Computed values

At the r2SCAN+rVV10 level, initially bare c-TaN(100), with 5.2 N per nm² each exchanged for 2 O (0.77 nm² surface cell) (remark: a rebuilt layer, which a real surface needn't reach; from a provisional projection; the slab may be too thin; the starting surface has a lower form) shows an average Ta-N back-bond ICOHP before surface modification (bonds that stay intact, surface Ta that receives 2 added O) of -3.92 eV and a mean ICOHP of the intact Ta–N back bonds after modification, for surface Ta bonded to 2 added O of -4.68 eV.